Simulation summary

| crystal | symmetry | functional | magnetic moment per atom [μB per atom] |
|---|---|---|---|
| Nb2MnFe3Si3 | #46 | GGA-PBE | 0.77 |